DFT results

ferroelectric orthorhombic HfO2, complex formed by a strontium dopant on a hafnium site and a strontium dopant on a hafnium site, charge 0, spin 1, about C1 symmetry, nucleus: O with 1 O at 2.07 Å, 2 Hf at 2.10 to 2.11 Å and 1 Sr at 2.32 Å, with the most spin by r2SCAN on HSE06 geometries (remark: the electron may be partly the host's own; in a test radical the isotropic part was over 25% off the all-electron value) => isotropic ¹⁷O hyperfine coupling a -44.6 MHz, axial ¹⁷O hyperfine coupling b (A∥ = a + 2b) -46.8 MHz